Q: What does r2SCAN meta-GGA give for interstitial O paired with Cu substituting for Al in cubic Al (No. 225) (108-site supercell, pair separation 4.43 Å, 1 common host neighbor, O coordinated by 4 Al)?
A: The shortest oxygen-aluminum distance is 1.86 angstrom.